The (100) surface plane of In5N2P2As [#119] (film 5.9 angstroms in thickness) was studied in LDA (remark: doubtful: the gap is so narrow that the bands may be crossed or inverted), where its theoretical smallest direct gap equals 0.057 eV.
Within HSE06@PBE, the (001) surface plane of SnS2 [#227] (film 10.4 angstroms in thickness) is found to have a theoretical smallest direct gap of 1.778 eV. Experiment gives bulk SnS2 (CdI2 type, P-3m1) a smallest direct gap of 2.88 eV (single crystal, forbidden direct transitions, optical absorption).